Ru3GaAl2 (Cmmm), neutral gallium vacancy, simulation box of 24 atoms | HSE06 hybrid DFT | density of states within about 0.4 eV of the Fermi level 0.707 states/eV per atom
HfNiZn11 (P-1), neutral zinc vacancy (next to 2 Ni and 8 Zn), simulation box of 26 atoms | r2SCAN meta-GGA | density of states within about 0.4 eV of the Fermi level 0.339 states/eV per atom
SrAsH (110) (P21/m), 15.8-Å-thick slab | HISS (remark: doubtful: it includes the strain energy of another functional's geometry) | surface energy 0.34 J/m2
laitakarite (Bi4Se3), silver-for-bismuth substitution (6-fold site), with 25% silver | DFT-LDA | computed gap between filled and empty levels 0.000 eV
BaSrTiSe4 (P21/m), neutral Ti vacancy, 28-atom cell, from the pure elements | N12 (remark: doubtful: it includes the strain energy of another functional's geometry) | formation energy 5.09 eV
SrCa3Mg4 (P4/mmm) | MACE-MPA-0 (machine-learned potential) | bulk modulus 24 GPa
Cs4ZnAs2 (R-3m), neutral cesium vacancy (4-fold site), 28-site supercell, all Δμ = 0 relative to the elemental phases | r2SCAN+D4 | formation energy 1.87 eV
caesium hexachloroniobate(V) (R-3m), tantalum-for-niobium substitution, site fraction 1/4 | mBEEF | computed widest gap near the Fermi level 2.557 eV | computed gap between filled and empty levels 2.557 eV
Th2Pd2In (100) (P4/mbm), 3.9-Å-thick slab | HSE03 (remark: doubtful: it includes the strain energy of another functional's geometry) | surface energy 1.50 J/m2
Zr3O (R-3c), sulfur-for-oxygen substitution, site fraction 1/8 | MACE-MPA-0 (machine-learned potential) | substitution energy 3.21 eV
SnGe3Si12 (Cm), neutral silicon vacancy (site 3 of 12), 48-site supercell, all Δμ = 0 relative to the elemental phases | DFT (PBEsol) (remark: doubtful) | formation energy 2.99 eV
MgBi4O8 (P1), tin-for-bismuth substitution (site 3 of 4), site fraction 1/8 | r2SCAN+D3(BJ)-ATM | substitution energy -1.85 eV